Calculations on LaPdAs (P-6m2) with SOGGA yield a cell volume per atom of 21 Å³ per atom.